Simulation summary

| compound | case | theory | remark | result |
|---|---|---|---|---|
| amorphous phase of In-Ga-Zn-O with 3:1:1 cation stoichiometry | O atom (bonded to 3 In; 3.64 Å from the defect) at an O vacancy (charge +2; the missing O was bonded to 2 In and 2 Zn; nearest metals Zn at 2.2 Å, In at 2.5 Å, Zn at 2.6 Å, In at 2.7 Å and Zn at 3.6 Å) | LAK on r²SCAN geometries | such values missed their lab check; a learned potential made the glass | electric quadrupole coupling constant C_Q of the O-17 nucleus 5.54 MHz |
| amorphous In-Zn oxide (In:Zn = 2:1) | O atom (bonded to 3 In and 1 Zn; 3.91 Å from the defect) at interstitial H (charge +1; as a hydroxyl; nearest metals Zn at 2.4 Å, Zn at 2.5 Å, In at 2.6 Å, Zn at 2.6 Å and Zn at 3.0 Å) | r2SCAN | such values missed their lab check; a learned potential made the glass | electric quadrupole coupling constant C_Q of the O-17 nucleus -2.51 MHz; EFG asymmetry parameter η 0.16 |